First-principles data

When a surface Hf atom (bonded to 6 O, and to N of the adsorbate; 0.9 Å below the adsorbate-free surface's top heavy atom; one of 2 alike) beside intact adsorbed Sn(NMe2)4 on bare, unpassivated (-111) surface of the monoclinic polymorph of HfO2 (adsorbate coverage of 0.76 per nm²) is calculated with r2SCAN ΔSCF on r2SCAN+rVV10 geometries (remark: its lab check passed, but had no case like this; its calibration, in a metal, may not carry over; less sure for a transition metal in a compound), the core-level Hf 4f7/2 binding energy (from the vacuum level of the adsorbate-free surface, calibrated to one measured line) is 21.34 eV.